DFT results

When O₆Pb₂SnTi (space group I4/m, tetragonal) ((110) biaxial strain, ε = -0.5%) is calculated with LDA, the volume is 12.4 Å³/atom.
When CdHgSe₂ (space group P3m1, trigonal) is calculated with r²SCAN, the formation energy is -0.49 eV/atom.